Simulation summary

formula; space group; system; method; remark; result
ordered CdS₀.₂₅Se₀.₅Te₀.₂₅; P-4m2; -; PBEsol; without LO-TO splitting; maximum zone-center phonon frequency (no LO-TO splitting) 250 cm⁻¹
stannite CuMn₂InSe₄; -; -0.75% isotropic strain within the (001) plane; r²SCAN; -; "maximum atom-resolved spin moment 4.349 μ_B; strain energy 0.467 meV/atom; average in-plane stress (σ_xx + σ_yy)/2 (tensile > 0) -0.408 GPa"
SiSSe; C2/m; under 2 GPa pressure; HSE06+D3; -; calculated band gap E_g 2.98 eV
Mg3Cu2In; P4/mmm; -; MACE-MPA-0 (machine-learned potential); -; min. optical phonon freq. at Γ (imag. as negative) 61.44 cm⁻¹
LiCo₂GaO₄; I-42m; -; WC; -; maximum atom-resolved spin moment 2.369 μ_B
Sc₂Te₃ (scandium(III) telluride); C2/c; -; LAK; doubtful: it includes the strain energy of another functional's geometry; formation energy from the elements -1.23 eV per atom
MgTiRu₂; P4/mmm; cell parameters taken from MgVRu₂; PBEsol; -; "phonon-limited basal-plane resistivity at 300 K 14.13 μΩ cm; c-axis ρ_e-ph at 300 K 18.51 μΩ cm; λ_ep 0.542; average distance an electron travels between collisions at 300 K 5.290 nm"
ordered Cd₀.₂₅Hg₀.₂₅Zn₀.₅S; Amm2; -; PET-OMat-S (machine-learned potential); -; "min. optical phonon freq. at Γ (imag. as negative) 31.19 cm⁻¹; lattice thermal conductivity (κ_xx + κ_yy + κ_zz)/3 at 300 K 3.682 W/(m K); average lattice thermal conductivity of the isotopically pure crystal at 300 K 3.795 W/(m K)"
GaAl2N3; Imm2; at 10 GPa; PBEsol; -; static dielectric constant κ 8.6
NaScCdF₆; P3; -; BLYP; -; formation energy from the elements -3.28 eV per atom
Ca4AsSbO; I4mm; +1.6% biaxial strain in the (100) plane, other dimensions held; GW (G0W0 from PBE); -; calculated band gap E_g 2.24 eV
GeSi6C; R3m; +2.4% uniaxial strain along [1-100]; HSEsol; -; average volume per atom 18.0 Å3/atom